Calculated properties

When the reaction Ru(EtCp)2 → C14H17Ru* + H* (by C-H scission; Ru(EtCp)2 = bis(ethylcyclopentadienyl)ruthenium) at a full inhibitor layer of methoxytrimethylsilane (bound by SiMe3(OMe) → SiC4H11O* + ½ H2; 2.5 per nm²), less one molecule per cell, on Ru(0001) (clean surface) (slab cell with a surface area of 1.57 nm²) is calculated with optB88-vdW//r2SCAN+rVV10 (remark: not checked against measurements; a higher saddle may lie on the way), the apparent barrier (transition state vs. separated reactants) is 0.06 eV, the E_a from the adsorbed state is 1.13 eV and the E_TS(inhibited) − E_TS(uninhibited), each at its best site is 1.73 eV.

When the second transition state in the aqueous cleavage of the Si-N bond of Si(NH2)2-NH in the ring Si(NH2)2NH(SiH2NH)2 (a cluster model of silicon nitride) by OH⁻ (3 further explicit waters, etchant at 1 mol/L, associative path; at this point: H transfer) is calculated with B3LYP-D4/C-PCM, the d(Si–N) for the bond to the leaving group is 1.763 Å and the imaginary frequency (absolute value) is 894 1/cm.

When surface decomposition of CH₃CH₂CH₃* to CH₃CHCH₃* + H* on the Si termination of tetragonal-phase WSi₂(112) is calculated with r2SCAN+rVV10//rev-vdW-DF2 (remark: the same calculation in rev-vdW-DF2 missed its lab check), the reaction barrier measured from the adsorbed reactant is 1.28 eV and the apparent activation energy relative to the gas-phase reactant is 0.96 eV.

When Zr on Ga's site at the antiphase boundary on (110) in GaAs (space group F-43m) (after sliding sideways from the ideal structure, charge +1, relative to its site in the bulk) is calculated with PBEsol on rescaled r2SCAN geometries (VASP) (remark: not checked against measurements), the relative energy of the site adjacent to 1 Ga and 3 As atoms at a distance of 0.9 Å from the middle of the fault is 0.317 eV and the relative energy of the site adjacent to 4 arsenic atoms at a distance of 3.0 Å from the middle of the fault is -0.067 eV.